DFT results

1. trigonal Ru2Rh3Co5 (P3m1): PET-OMat-S (machine-learned potential) elastic constant C44 91.87 GPa, Poisson's ratio (Hill average) 0.265
2. tetragonal Zr4GaSi (P4/mcc): SevenNet-0 (machine-learned potential) elastic constant C44 36.74 GPa, Poisson's ratio (Hill average) 0.369, longitudinal speed of sound in a polycrystal 4.870 km/s, transverse speed of sound in a polycrystal 2.220 km/s, elastic Debye temperature 273.9 K
3. rhombohedral VCoSi (R-3m): SevenNet-0 (machine-learned potential) elastic constant C44 75.32 GPa, Poisson's ratio (Hill average) 0.401, longitudinal speed of sound in a polycrystal 6.704 km/s, transverse speed of sound in a polycrystal 2.726 km/s, elastic Debye temperature 383.9 K
4. rhombohedral ordered Cd0.25Hg0.75S0.5Te0.5 (R3m): PBEsol elastic constant C44 11.68 GPa, Poisson's ratio (Hill average) 0.366, longitudinal speed of sound in a polycrystal 3.024 km/s, transverse speed of sound in a polycrystal 1.388 km/s, elastic Debye temperature 150.5 K
5. tetragonal Cs2AlHF4 (P4/mmm): LDA elastic constant C44 26.51 GPa, Poisson's ratio (Hill average) 0.258, longitudinal speed of sound in a polycrystal 3.943 km/s, transverse speed of sound in a polycrystal 2.252 km/s, elastic Debye temperature 282.4 K
6. tetragonal PbCd3Se4 (I-42m): MACE-MPA-0 (machine-learned potential) elastic constant C44 5.47 GPa, Poisson's ratio (Hill average) 0.422, longitudinal speed of sound in a polycrystal 2.772 km/s, transverse speed of sound in a polycrystal 1.018 km/s, elastic Debye temperature 107.4 K
7. LN-type ZnTiO3: PET-MAD-S 1.6 (machine-learned potential) elastic constant C44 66.94 GPa, Poisson's ratio (Hill average) 0.319, longitudinal speed of sound in a polycrystal 7.399 km/s, transverse speed of sound in a polycrystal 3.811 km/s, elastic Debye temperature 584.8 K
8. ScGe2TaO8 (I-4m2): SevenNet-0+D3(BJ) (machine-learned potential) elastic constant C44 68.99 GPa, highest zone-centre vibration of the computed cell 887.9 cm⁻¹, Poisson's ratio (Hill average) 0.329, longitudinal speed of sound in a polycrystal 7.168 km/s, transverse speed of sound in a polycrystal 3.620 km/s, elastic Debye temperature 537.3 K
9. tetragonal AuCu8 (I4/mmm): PET-OMAD-S (machine-learned potential) elastic constant C44 74.22 GPa, Poisson's ratio (Hill average) 0.356, longitudinal speed of sound in a polycrystal 4.477 km/s, transverse speed of sound in a polycrystal 2.119 km/s, elastic Debye temperature 310.1 K
10. tetragonal VCo8 (I4/mmm): MEAM (force field) elastic constant C44 93.20 GPa, Poisson's ratio (Hill average) 0.334, longitudinal speed of sound in a polycrystal 5.788 km/s, transverse speed of sound in a polycrystal 2.893 km/s, elastic Debye temperature 433.3 K
11. rhombohedral ordered In0.5GaAl0.5O3 (R-3): SevenNet-l3i5 (machine-learned potential) elastic constant C44 62.87 GPa, Poisson's ratio (Hill average) 0.273, longitudinal speed of sound in a polycrystal 6.975 km/s, transverse speed of sound in a polycrystal 3.895 km/s, elastic Debye temperature 582.9 K
12. Ni3Cu5In4 (P-3m1): PET-OMat-S (machine-learned potential) elastic constant C44 15.59 GPa, Poisson's ratio (Hill average) 0.428, longitudinal speed of sound in a polycrystal 3.921 km/s, transverse speed of sound in a polycrystal 1.388 km/s, elastic Debye temperature 191.9 K
13. cubic V2MoMn (Fm-3m): r²SCAN elastic constant C44 76.31 GPa, Poisson's ratio (Hill average) 0.316, longitudinal speed of sound in a polycrystal 6.861 km/s, transverse speed of sound in a polycrystal 3.558 km/s, elastic Debye temperature 504.1 K
14. Zr2AuAg (I4/mmm): PET-MAD-S 1.6 (machine-learned potential) elastic constant C44 69.73 GPa, Poisson's ratio (Hill average) 0.366, longitudinal speed of sound in a polycrystal 3.776 km/s, transverse speed of sound in a polycrystal 1.737 km/s, elastic Debye temperature 216.1 K
15. hexagonal KMo3Te3 (P6_3/m): HSE06 elastic constant C44 14.16 GPa, Poisson's ratio (Hill average) 0.251, longitudinal speed of sound in a polycrystal 2.865 km/s, transverse speed of sound in a polycrystal 1.652 km/s, elastic Debye temperature 181.2 K
16. LiBaBiCl6 (P312): SevenNet-l3i5 (machine-learned potential) elastic constant C44 10.45 GPa, Poisson's ratio (Hill average) 0.361, longitudinal speed of sound in a polycrystal 2.974 km/s, transverse speed of sound in a polycrystal 1.385 km/s, elastic Debye temperature 148.0 K